DFT results

unsupported (001) slab of rutile TiO₂ (space group P42/mnm) containing 10 cation layers, 2×2 (84 Å²), 4×[O ⟶ 2 F] on each face by r2SCAN+rVV10 (remark: not checked against measurements) => mean bond length of F bound to 1 cation (at the surface) 1.76 Å, mean Bader charge of F bound to 1 cation (at the surface) -0.60 e, mean bond length of F bound to 2 cations (at the surface) 1.98 Å, mean Bader charge of F bound to 2 cations (at the surface) -0.73 e, mean bond length of O bound to 2 cations (at the surface) 1.81 Å, mean Bader charge of O bound to 2 cations (at the surface) -1.05 e